rev-vdW-DF2 gives ordered PdGe0.5Si0.5 [Pmn21] a near-Fermi-level density of states (DOS, window half-width ≈ 0.4 eV) of 0.282 states/eV per atom. PBE predicts that NbW3S5Se3 [Cm] (remark: doubtful) has a near-Fermi-level density of states (DOS, window half-width ≈ 0.4 eV) of 0.267 states/eV per atom. PBE+D3(BJ) gives NbSnS3Se [P3m1] a near-Fermi-level density of states (DOS, window half-width ≈ 0.4 eV) of 0.321 states/eV per atom. AM05 gives Ta3TiZn2Si2 [Fmm2] a near-Fermi-level density of states (DOS, window half-width ≈ 0.4 eV) of 0.443 states/eV per atom.